DFT results

With DFT (PBEsol), we obtain for Pb-doped rutile TiO2 with 1 Pb replacing Ti and 2 interstitial H per 16 formula units (lowest arrangement found, stress-free, space group P1, the ideal rutile cell's axes a ≤ b, single domain at 0 K and fixed strain) (remark: the same calculation in r2SCAN+rVV10 missed its lab check; the rutile cell can't hold a distortion that may lower it; the cell is polar, so this may be a frozen ferroelectric's response; the gap is narrow, which makes responses unsure; undoped rutile TiO2 comes out much too soft) a c-axis relative permittivity between −1 and +1 MV/cm of 193, a dielectric polarization induced by a c-axis bias of 1 MV/cm of the stiffer polarity of 13.61 μC/cm2, a volumetric energy density stored at a c-axis bias of 1 MV/cm of the stiffer polarity of 6.27 J/cm³, an induced polarization P_ind at E = 1 MV/cm (along c, softer polarity) of 20.34 μC/cm2 and a volumetric energy density stored on charging to 1 MV/cm along c with the softer bias polarity of 10.33 J/cm³.
Calculations on Mg/Ta-substituted BaZrO3 in the perovskite structure (1 Zr-site Mg and 2 Zr-site Ta per 8 f.u.) (lowest arrangement found, stress-free, space group P4/mmm, pseudocubic axes a ≤ b ≤ c, single domain at 0 K and fixed strain) with r2SCAN+rVV10 with PBEsol's Born charges and ε∞ (remark: not checked against measurements; its symmetry isn't settled) yield a c-axis relative permittivity between −1 and +1 MV/cm of 48.2, a polarization change ΔP along c under an applied field of 1 MV/cm of 4.18 μC/cm2 and an energy storage density at 1 MV/cm along c of 2.06 J/cm³.
With DFT-LDA, we obtain for perovskite BaTiO3 with 6 Pb for Ba in 8 formula units (one quasi-random cell, stress-free, space group P4mm, pseudocubic axes a ≤ b ≤ c, single domain at 0 K and fixed strain) (remark: the same calculation in r2SCAN+rVV10 missed its lab check; the cell is polar, so this may be a frozen ferroelectric's response) a b-axis large-signal dielectric constant κ for a ±1 MV/cm field swing of 221, a change in polarization along b on applying 1 MV/cm of 19.51 μC/cm2 and an energy stored per unit volume in a 1 MV/cm field parallel to b of 8.89 J/cm³.
With r2SCAN+rVV10 with PBEsol's Born charges and ε∞, we obtain for a (110)-oriented SrTiO3/SrHfO3 perovskite superlattice (3 and 1 cation planes in turn, stress-free, space group P21, pseudocubic axes a ≤ b, single domain at 0 K and fixed strain) (remark: this method missed its lab check; the cell is polar, so this may be a frozen ferroelectric's response; omits the quantum motion that keeps real SrTiO3 non-polar) a dielectric constant perpendicular to the layers from a finite difference between ±1 MV/cm of 78.0, a ΔP⊥ at an out-of-plane field of 1 MV/cm of 6.82 μC/cm2 and an energy stored per unit volume at 1 MV/cm along the layer normal of 3.43 J/cm³.